Simulation summary

Within r²SCAN+rVV10, a-ZnSnAlOx (Zn:Sn:Al = 68:25:7) (remark: a learned potential made the glass) is found to have a ρ of 5.820 g cm⁻³, a modulus of elasticity of 111 GPa, an average cation CN of 4.72, a bond length averaged over all bonds of 2.007 angstrom and a ΔEf of -1.75 eV per atom. amorphous Si92Al8 oxynitride with 42% N was studied in r²SCAN+rVV10 (remark: a learned potential made the glass), where its ρ equals 2.767 g cm⁻³, its modulus of elasticity equals 149 GPa, its average cation CN equals 4.01, its bond length averaged over all bonds equals 1.693 angstrom and its ΔEf equals -2.08 eV per atom.